Simulation summary

1. TaAgCu (space group P4/nmm, No. 129): vdW-DF3-opt2 (remark: doubtful: it includes the strain energy of another functional's geometry) formation energy per atom 0.06 eV/atom
2. TaCu6Al5 (space group Cmmm): PET-MAD-S 1.6 (machine-learned potential) formation energy per atom -0.14 eV/atom